First-principles data

With DFT-PBEsol, we obtain for PbIn4Sr3 (Cmcm, #63) (r2SCAN-relaxed structure, a < b < c) a ⟨v_F⟩ of 4.78 ×10⁵ m/s.
With r²SCAN+SOC, we obtain for half-Heusler CuMgSb (r2SCAN-relaxed structure) a ⟨v_F⟩ of 5.83 ×10⁵ m/s.
With DFT (r2SCAN), we obtain for Y2ReC2 (Pnma) (r2SCAN structure, axes b < a < c) a ⟨v_F⟩ of 3.65 ×10⁵ m/s.
Calculations on LaMg2Cu9 (P63/mmc) (r2SCAN structure) with LAK yield a ⟨v_F⟩ of 4.77 ×10⁵ m/s.
Calculations on Pt2SrAs2 (P21/c, #14) (structure optimized with r2SCAN, axes chosen so that a > c > b) with DFT (r2SCAN) yield a ⟨v_F⟩ of 3.96 ×10⁵ m/s.
With LAK, we obtain for Rh9Y4Si5 (R-3m, #166) (r2SCAN-relaxed structure) a ⟨v_F⟩ of 4.42 ×10⁵ m/s.
With LAK, we obtain for WC-type zirconium monotelluride (r2SCAN-relaxed structure) (remark: its Fermi surface is small, so slight doping could change this greatly) a ⟨v_F⟩ of 3.51 ×10⁵ m/s.
Calculations on Pd3Tl2S2 (R-3m) (r2SCAN structure) with LAK yield a ⟨v_F⟩ of 4.04 ×10⁵ m/s.